{"formula": "ferroelectric LiNbO3", "sg": "R3c", "case": "Pb on Nb's site, with the pure elements as reservoirs", "xc": "rev-vdW-DF2 with HSE06 band edges", "remark": "not checked against measurements", "formation energy with Fermi level in mid gap [eV]": 7.70, "most stable charge with Fermi level in mid gap [e]": -1}
{"formula": "MgZnO2", "sg": "Pmc21, no. 26", "case": "Sb_Zn defect, atomically ordered alloy, each species in equilibrium with its pure elemental phase", "xc": "rev-vdW-DF2 with HSE06 band edges", "remark": "not checked against measurements", "formation energy with Fermi level in mid gap [eV]": 1.62, "most stable charge with Fermi level in mid gap [e]": 1}
{"formula": "InAlP2", "sg": "P-4m2, no. 115", "case": "Br_P defect, μi = μi(pure element) for every species", "xc": "r2SCAN with HSE06 band edges", "remark": "not checked against measurements", "formation energy with Fermi level in mid gap [eV]": 1.14, "most stable charge with Fermi level in mid gap [e]": 2}
{"formula": "3R-molybdenum disulfide", "sg": "R3m, no. 160", "case": "Sc_Mo defect, μi = μi(pure element) for every species", "xc": "HSE06", "remark": "a hybrid suits this metal reservoir poorly; not checked against measurements", "formation energy with Fermi level in mid gap [eV]": -0.18, "most stable charge with Fermi level in mid gap [e]": -1, "formation energy with Fermi level at valence band top (charge -1) [eV]": 0.46, "formation energy with Fermi level at valence band top (charge -2) [eV]": 1.16, "formation energy with Fermi level at valence band top (charge -3) [eV]": 2.36}
{"formula": "Ga3AlP4", "sg": "P-43m, no. 215", "case": "C_P defect, atomically ordered alloy, each species in equilibrium with its pure elemental phase", "xc": "r2SCAN with HSE06 band edges", "remark": "not checked against measurements", "formation energy with Fermi level in mid gap [eV]": 2.25, "most stable charge with Fermi level in mid gap [e]": -1}
{"formula": "zinc blende boron nitride", "case": "Pd_i defect, μi = μi(pure element) for every species", "xc": "r2SCAN with HSE06 band edges", "remark": "a lower state may be missing; not converged with the cell's size; not checked against measurements", "formation energy with Fermi level in mid gap [eV]": 18.72, "most stable charge with Fermi level in mid gap [e]": 0.00}
{"formula": "GaAl3P4", "sg": "P-43m", "case": "Ni on Ga's site, an ordered alloy, with the pure elements as reservoirs", "xc": "rev-vdW-DF2 with HSE06 band edges", "remark": "not checked against measurements", "formation energy with Fermi level in mid gap [eV]": 1.97, "most stable charge with Fermi level in mid gap [e]": -1}
{"formula": "cubic boron arsenide", "case": "Nb_B defect, μi = μi(pure element) for every species", "xc": "HSE06", "remark": "a hybrid suits this metal reservoir poorly; not checked against measurements", "formation energy with Fermi level in mid gap [eV]": 4.65, "most stable charge with Fermi level in mid gap [e]": 0.00, "formation energy with Fermi level at valence band top (charge +2) [eV]": 3.92, "formation energy with Fermi level at valence band top (charge +1) [eV]": 3.95, "formation energy with Fermi level at valence band top (charge 0) [eV]": 4.65, "formation energy with Fermi level at valence band top (charge -1) [eV]": 5.84}
{"formula": "monoclinic arsenic telluride", "case": "Cd_As defect, 4i site, CN = 6 (Te), d_avg = 2.87 Å, each μ equal to that of the pure element", "xc": "r2SCAN+rVV10 with HSE06 band edges", "remark": "not checked against measurements", "formation energy with Fermi level in mid gap [eV]": -0.51, "most stable charge with Fermi level in mid gap [e]": -1}
{"formula": "HfSiO4 (hafnium silicate)", "sg": "I41/amd, no. 141", "case": "Ru_Si defect, μi = μi(pure element) for every species", "xc": "r2SCAN with HSE06 band edges", "remark": "not checked against measurements", "formation energy with Fermi level in mid gap [eV]": 8.94, "most stable charge with Fermi level in mid gap [e]": 0.00}
{"formula": "WO3 (tungsten trioxide)", "sg": "P21/c, no. 14", "case": "Ce_W defect, μi = μi(pure element) for every species", "xc": "r2SCAN with HSE06 band edges", "remark": "not checked against measurements", "formation energy with Fermi level in mid gap [eV]": 0.89, "most stable charge with Fermi level in mid gap [e]": -2}
{"formula": "Mg3CdTe4", "sg": "P-43m, no. 215", "case": "Pt_i defect, atomically ordered alloy, each species in equilibrium with its pure elemental phase", "xc": "r2SCAN+rVV10 with HSE06 band edges", "remark": "a lower state may be missing; not checked against measurements", "formation energy with Fermi level in mid gap [eV]": 1.31, "most stable charge with Fermi level in mid gap [e]": 0.00}